First-principles data

We ran DFT-LDA on Zr3Co2PdAl3 [P-62m] (remark: doubtful: it includes the strain energy of another functional's geometry) and found that its formation energy is -0.68 eV/atom.
When Al₂AgCo [I4̄m2] is calculated with PET-OMat-S (machine-learned potential), the formation energy is -0.16 eV/atom.
We ran PET-OMAD-S+D3(BJ) (machine-learned potential) on InAl3Sb4 [R3m] and found that its formation energy is -0.01 eV/atom.
When IrFeB [Fdd2] is calculated with r2SCAN meta-GGA, the formation energy is -0.19 eV/atom.
We ran r2SCAN meta-GGA on Ni₄Nb₂TiZrSi₈ [I4mm] and found that its formation energy is -0.59 eV/atom.
We ran HSE06 hybrid DFT on Ga₂Al₃NP₄ [P1] and found that its formation energy is -0.68 eV/atom.
We ran GGA-PBEsol on Au₃Pd₂Ca₂ [C2/m] and found that its formation energy is -0.63 eV/atom.
We ran optPBE-vdW on TiZr₃Mg₄O₁₂ [P1̄] (remark: doubtful: it includes the strain energy of another functional's geometry) and found that its formation energy is -3.25 eV/atom.
When Ni₂Fe₃Mn [C2/m] is calculated with MACE-MPA-0 (machine-learned potential), the formation energy is 0.01 eV/atom.
We ran r2SCAN+rVV10 on Ge₂SbSe₃ [P2₁/m] and found that its formation energy is -0.15 eV/atom.
When CuAlSe₂ (copper aluminum selenide) [P4₂/m] is calculated with PBEsol+D3(BJ) (remark: doubtful: it includes the strain energy of another functional's geometry), the formation energy is -0.33 eV/atom.
We ran GGA-PBEsol on Sr₅S₄Se [C2/m] and found that its formation energy is -2.18 eV/atom.
When Zr4OsRu3Fe4Sn4 [P-43m] is calculated with AM05 (remark: doubtful: it includes the strain energy of another functional's geometry), the formation energy is -0.40 eV/atom.
When ZrTiNi2Ge2 [R3m] is calculated with DFT-LDA (remark: doubtful: it includes the strain energy of another functional's geometry), the formation energy is -0.80 eV/atom.
We ran DFT-LDA on Pd₂LaGeSb [P4/nmm] (remark: doubtful: it includes the strain energy of another functional's geometry) and found that its formation energy is -0.93 eV/atom.
In the lab, La2O3 (P-3m1) shows a formation enthalpy of -1793.7 kJ/mol (A-type hexagonal). When A-lanthanum sesquioxide is calculated with r2SCAN meta-GGA, the formation energy is -3.76 eV/atom.
We ran PET-OMat-S (machine-learned potential) on Zn₂Cu₃Mg [P6₃/mmc] and found that its formation energy is -0.10 eV/atom.
We ran vdW-DF-cx on RbSn2Br5 [I4/mcm] and found that its formation energy is -1.40 eV/atom.
We ran HSE06 hybrid DFT on YScCu [I4mm] (remark: doubtful: it includes the strain energy of another functional's geometry) and found that its formation energy is -0.14 eV/atom.
We ran GGA-PBEsol on TlCrOsO6 [P312] and found that its formation energy is -1.26 eV/atom.
We ran GGA-PBEsol on Nb₂GaC (niobium gallium carbide) [R3̄m] and found that its formation energy is -0.54 eV/atom.
When Ga₂PtMg₆ [P6̄2m] is calculated with BEEF-vdW (remark: doubtful: it includes the strain energy of another functional's geometry), the formation energy is -0.32 eV/atom.
We ran vdW-DF2 on a nanosheet of TaZr₂Se₆ [R3̄] (1 layer) and found that its formation energy is -1.07 eV/atom.
When Pt₃TeSe₃S₂ [Cm] is calculated with PET-OMat-S (machine-learned potential) (remark: doubtful: it includes the strain energy of another functional's geometry), the formation energy is -0.36 eV/atom.